At the DFT-HSE06 level, Ta at an interstitial site (Ta(i)) in β-Si3N4 (charge +1, spin 1, about S6 symmetry, nucleus: N with 3 Si at 1.73 to 1.74 Å, 3.29 Å from the atom with the most spin, mean of 6 alike) shows an isotropic ¹⁴N hyperfine coupling a of 1.91 MHz, an axial ¹⁴N hyperfine coupling b (A∥ = a + 2b) of 0.47 MHz, a quadrupole coupling eQVzz/h of ¹⁴N of -2.32 MHz, a field-gradient asymmetry η of 0.12, a net spin on the atom (in its Voronoi cell) of 0.028 electrons and a net s spin on the atom (in its PAW sphere) of 0.001 electrons.